When monoclinic Si2GeC2 (space group Cm, No. 8) is calculated with PET-OMat-S (machine-learned potential), the volume is 13 Å³/atom.

We ran EV93 on the (11-20) trigonal MnYCsBr6 surface (space group P312, No. 149) (14.0 Å thick) and found that its largest spin moment on one atom is 4.474 μB.

We ran optB88-vdW on a neutral V_{W} center (site 1 of 2) in trigonal SnW2TaS8 (space group P3m1, No. 156) (36-site supercell) and found that its density of states within about 0.4 eV of the Fermi level is 0.259 states/eV per atom.

When tetragonal Zn3AgLa4 (space group P4/mmm, No. 123) is calculated with MVS, the density of states within about 0.4 eV of the Fermi level is 0.941 states/eV per atom.